First-principles data

According to rev-vdW-DF2, the reaction CH2CH* → CH2C* + H* on Rh(111) has a C-H distance in the transition state (breaking bond) of 1.48 Å, a magnitude of the transition state's imaginary frequency (rigid slab) of 676 cm-1, a net Bader charge on the adsorbate in the transition state of -0.25 e and a zero-point correction to the forward barrier of -0.09 eV.
According to rev-vdW-DF2, the dissociation of adsorbed CCCH$_{2}$O into adsorbed CCCHO and H on Cu(111) has a C-H distance in the transition state (breaking bond) of 1.63 Å, a magnitude of the transition state's imaginary frequency (rigid slab) of 950 cm-1, a net Bader charge on the adsorbate in the transition state of -1.07 e and a zero-point correction to the forward barrier of -0.18 eV.
According to rev-vdW-DF2, the reaction CH3C(CH2)C(CH2)(CH3)O* + O* → CH3C(CH)C(CH2)(CH3)O* + OH* on Ru(0001) has a C-H distance in the transition state (breaking bond) of 1.52 Å, a H-O distance in the transition state (forming bond) of 1.29 Å, a magnitude of the transition state's imaginary frequency (rigid slab) of 1593 cm-1, a net Bader charge on the adsorbate in the transition state of -1.61 e and a zero-point correction to the forward barrier of -0.16 eV.
At the rev-vdW-DF2 level, the reaction Ti(N(CH3)2)* → Ti(CH3NCH2)* + H* on Si-terminated TiSi(210) (axes b < c < a) (remark: the barrier may be too low, as DFT didn't follow the whole path) shows a C-H distance in the transition state (breaking bond) of 1.53 Å, a magnitude of the transition state's imaginary frequency (rigid slab) of 1053 cm-1, a net Bader charge on the adsorbate in the transition state of 0.26 e and a zero-point correction to the forward barrier of -0.15 eV.
At the rev-vdW-DF2 level, the reaction between adsorbed cyclopentadienyl and an adsorbed oxygen atom on tungsten (110) giving cyclo[CCHCHCHCH] and OH (both adsorbed) shows a C-H distance in the transition state (breaking bond) of 1.56 Å, a H-O distance in the transition state (forming bond) of 1.15 Å, a magnitude of the transition state's imaginary frequency (rigid slab) of 980 cm-1, a net Bader charge on the adsorbate in the transition state of -1.93 e and a zero-point correction to the forward barrier of -0.14 eV.
At the rev-vdW-DF2 level, the dissociation of adsorbed CH$_{3}$N(CH$_{2}$)NH$_{2}$ into adsorbed CH$_{2}$N(CH$_{2}$)NH$_{2}$ and H on Ir(111) shows a C-H distance in the transition state (breaking bond) of 1.47 Å, a magnitude of the transition state's imaginary frequency (rigid slab) of 795 cm-1, a net Bader charge on the adsorbate in the transition state of 0.16 e and a zero-point correction to the forward barrier of -0.14 eV.
According to rev-vdW-DF2, the dissociation of adsorbed CH$_{3}$C(CH$_{3}$)N into adsorbed CH$_{3}$C(CH$_{2}$)N and H on Mo(321) has a C-H distance in the transition state (breaking bond) of 1.44 Å, a magnitude of the transition state's imaginary frequency (rigid slab) of 877 cm-1, a net Bader charge on the adsorbate in the transition state of -1.29 e and a zero-point correction to the forward barrier of -0.14 eV.
According to rev-vdW-DF2, the reaction Cu(dmap)2* → Cu(CH3N(CH3)CH2CH(CH2)O)(dmap)* + H* on Al-terminated θ-CuAl2(001) precovered with 21.9 Cu per nm² (1.83 nm² cell, dmap: 1-dimethylamino-2-propoxide) (remark: the layer has a lower arrangement that the search missed; the barrier may be far too high, as the path may not begin at the reactant's lowest pose; the surface itself rearranges; the layer rearranges into a lower form than its reference; the layer is metastable) has a C-H distance in the transition state (breaking bond) of 1.76 Å, a magnitude of the transition state's imaginary frequency (rigid slab) of 836 cm-1, a net Bader charge on the adsorbate in the transition state of -0.60 e and a zero-point correction to the forward barrier of -0.20 eV.